Simulation summary

Crystal  Symmetry  Functional  Result
Al3Cu2RhZr3  P-62m  HSE06  lowest zone-center optical phonon frequency (negative if imaginary) 123.9 cm⁻¹
AsSeCl  P6_3mc  rev-vdW-DF2  electron effective mass m* 0.29 m_0